Compound, Space group, System, Theory, Remark, "Electromigration wind-force coefficient K, Z*_wind × ρ, with j parallel to the jump vector (negative = force in the direction of electron flow) [micro-ohm cm]"
Al3Hf, I4/mmm, "single Hf self-diffusion hop by the vacancy mechanism, 3.92 Å jump with fractional vector 0, -1, 0, D022 structure", LAK + a wind-force scattering model, the same calculation in r2SCAN missed its lab check; may depend on the cell's size; another atom leaves its site on the way; its sign is often wrong in transition metals, -313